orthorhombic YNbO3 (#29) was studied in r2SCAN+rVV10, where its net magnetic moment equals 0.00 μB/atom.